DFT results

| formula | symmetry | case | theory | remark | result |
|---|---|---|---|---|---|
| amorphous In-Ga-Zn oxide (In:Ga:Zn = 5:1:6) | - | O atom (bonded to 4 In; 3.08 Å from the defect) at an O vacancy holding two H (charge 0; as two H on metals; the missing O was bonded to 1 In and 2 Zn; nearest metals Zn at 1.9 Å, In at 2.1 Å, Zn at 2.1 Å, Zn at 2.8 Å and Zn at 3.0 Å) | r²SCAN | not checked against measurements; a learned potential made the glass; includes a lasting rearrangement of the glass; with the core hole its sign may differ | initial-state O 1s binding-energy shift (relative to its element's mean in the defect-free film) 0.32 eV; initial-state O 1s binding-energy shift (relative to the same atom without the defect) 0.27 eV |
| elementary step Si3H8* → SiH3SiHSiH3* + H* on the Co/Si-terminated CoSi(100) surface precovered by 1.3 iPr-amd nm⁻² | - | 1.56 nm² cell, iPr-amd: N,N'-diisopropylacetamidinate | RPBE//rev-vdW-DF2 | an adsorbate has partly split; an adsorbed state may be short-lived; it may split as it lands | activation barrier from the adsorbed reactant 0.28 eV |
| wurtzite gallium nitride | - | Mn substitutional on Ga complexed with a S substitutional on N, charge +1, spin 2, about Cs symmetry, nucleus: Mn with 3 N at 1.90 to 1.97 Å and 1 S at 2.34 Å, part of the defect and with the most spin | PBEsol on HSE06 geometries | not checked against measurements | quadrupole coupling eQVzz/h of ⁵⁵Mn -36.4 MHz |
| tantalum nitride (TaN) | P-6m2 | vacancy-assisted Li migration, occupying the Ta lattice site, associated with a missing Ta atom | r²SCAN | a structure wasn't relaxed in its final electronic state | Bader charge of Li (in the lowest state) 0.88 e; magnetic moment of Li (in the lowest state) 0.01 μB; relaxation volume (in the lowest state) -6.7 Å³; shortest Li-N distance (in the lowest state) 2.19 Å; shortest Li-Ta distance (in the lowest state) 2.72 Å |
| diffusion of the pair of substitutional P and a vacancy on Si sites in bulk tetragonal MoSi2 | - | - | RPBE | the same calculation in r2SCAN missed its lab check | migration barrier 0.77 eV |
| hydroxylated monoclinic-phase HfO2(-111) at 2.3 terminal plus 2.3 bridging OH per nm² | - | reaction O-H* + SiH3Cl → O-SiH3* + HCl (first ligand exchange), in-plane supercell area of 1.31 nm² | r2SCAN+rVV10 | - | highest occupied level of the slab (before the step, relative to vacuum) -7.02 eV; lowest unoccupied level of the slab (before the step, relative to vacuum) -2.18 eV |
| [Zn(C6H8N3O2)(H2O)3]+ in aqueous media | - | octahedral, singlet, ligand bound by 1 amine N, 1 carboxyl O and 1 ring N, protonated at ring N; ligand, in any protonation state: L-histidinate | B3LYP-D4/C-PCM with no outer waters | - | highest harmonic wavenumber 3830 cm-1 |
| Pt2Al3 | P-3m1 | free-standing 0.76 nm diameter [2-1-10] nanowire, 12 atoms per repeat, as Al7Pt5, 300 K, current along the wire | RPBE on rescaled r2SCAN geometries | not checked against measurements | ballistic conductance (Fermi level shifted by -0.2 eV) 2.92 G₀; ballistic conductance (Fermi level shifted by -0.1 eV) 2.26 G₀; ballistic conductance (Fermi level shifted by +0.1 eV) 4.80 G₀; ballistic conductance (Fermi level shifted by +0.2 eV) 4.42 G₀ |
| wurtzite Al0.75Sc0.25N with Si on 6.25% of the cation sites and compensating vacancies on 2.08% of the cation sites | - | (0001) film at 0% biaxial strain, one quasi-random Al32Sc12Si3N48 cell, uniform polarization reversal through the layered hexagonal structure | r²SCAN | not checked against measurements | switching barrier 294.0 meV per formula unit; energy of the reversed state relative to the start, with the dopants left in place -0.6 meV per formula unit; spontaneous polarization (half the charge switched along c) 116.9 μC/cm² |
| cubic yttrium oxide | Ia-3 | N substitutional on O complexed with a Si substitutional on Y, charge +4, C1 symmetry, atom: the defect's Si, with 3 O and 1 N as neighbours | r²SCAN | - | single-atom (Einstein) wavenumber (stiffest axis, with all other atoms held) 699 cm-1; single-atom (Einstein) wavenumber (middle axis, with all other atoms held) 630 cm-1; single-atom (Einstein) wavenumber (softest axis, with all other atoms held) 586 cm-1 |
| Al vacancy near the interface of SiO2 on the polar faces of Al0.25Ga0.75N | - | depth 3.9 Å in Al0.25Ga0.75N, interface 2 = N-polar (000-1) Al0.25Ga0.75N meeting SiO2, 4 N nearest neighbours | r²SCAN | one site in one model; a metastable level in HSE06; the same calculation in HSE06 missed its lab check | transition level above valence band of Al0.25Ga0.75N (0/-1) 1.27 eV |
| Al(CH3)2Cl adsorbed on Al-terminated RuAl(100) precovered with 2.5 (EtCp) per nm² | - | 1.61 nm² cell | optB88-vdW//rev-vdW-DF2 | the search may have missed a lower arrangement of the layer; a rough estimate, and no saddle | energy to press the molecule through the layer, relative to the gas 0.05 eV |
| ferroelectric orthorhombic (Pca2_1) Hf0.5Zr0.5O2(111) sandwiched between short-circuited Rh(111) electrodes | - | 6 cation planes thick, ordered alloy, fcc Rh strained to fit the film, abrupt single-domain model, polarization counted from cubic fluorite, with 1/2 O added and 1/2 H added for each outermost cation at its top interface, polarized away from the top interface | RPBE on r2SCAN+rVV10 geometries | not checked against measurements | out-of-plane electric field in the film (negative if it opposes the polarization) -0.4 MV/cm |
| initially bare Al(100), then modified (added F: 0.8 per nm²) | - | recoil ejection of F from the surface, kick along the outward normal to the F atom, which has 2 F-Al bonds to the surface and is outermost, 1.27 nm² cell at 0 K, one trajectory after a recoil of 5.873 eV | r2SCAN molecular dynamics | the fragment may still share charge with the slab where its flight was stopped | rise of the F (at 7.15 fs) 0.54 Å; rise of the F (at 15.15 fs) 1.07 Å; rise of the F (at 22.84 fs) 1.51 Å; rise of the F (at 33.65 fs) 2.05 Å; rise of the F (at 46.44 fs) 2.58 Å; rise of the F (at 58.4 fs) 3.03 Å |
| Rh2Si | Pnma | Co2Si-type structure, axes b < a < c, in tension along [010], other stresses relaxed | r²SCAN | past the first instability in r2SCAN | transverse strain (along [100], at 20% tensile strain) -4.7 % |
| amorphous In-Ga-Zn oxide (In:Ga:Zn = 3:2:1) | - | O atom (bonded to 1 In and 2 Ga; 2.78 Å from the defect) at an O vacancy holding two H (charge +2; as one H on metal and a hydroxyl; the missing O was bonded to 2 In and 1 Ga; nearest metals In at 2.0 Å, In at 2.1 Å, Ga at 2.8 Å, Ga at 3.0 Å and Ga at 3.4 Å) | r²SCAN | such values missed their lab check; a learned potential made the glass | quadrupole coupling C_Q of ¹⁷O 5.15 MHz; field-gradient asymmetry η 0.86 |